DFT results

copper dialuminide (CuAl2) (No. 140), ruthenium substitutional on copper, θ phase structure, 96-site supercell | r2SCAN meta-GGA | local magnetic moment on Ru 0.00 Bohr magnetons
rhodium (Rh) (No. 225), Ru impurity on the (111) surface, unreconstructed, with the B step (close-packed, with a triangular microfacet), on the vicinal (332) surface with terraces 12.3 Å wide, one Ru per 8.0 Å of step, with Ru in place of a top-layer Rh atom in the terrace's middle | RPBE on rescaled PBEsol geometries (remark: relaxed with another moment than this method's) | local magnetic moment on Ru 0.0 Bohr magnetons